Calculated properties

We ran r2SCAN on interstitial H in the core of the full 60° dislocation of C (Fd-3m) (Burgers vector 1/2⟨110⟩, line along ⟨110⟩, glide plane (111), core structure: glide set, with a 5/7 ring and its core atoms paired along the line, one defect per 10.1 Å of line) and found that its distance from H to its nearest atom (in the bulk, charge 0) is 1.13 Å, its Löwdin charge of H (in the bulk, charge 0) is 0.22 e, its Hirshfeld moment of H (in the bulk, charge 0) is 0.04 μB and its relaxation volume (in the bulk, charge 0) is 5.0 Å³.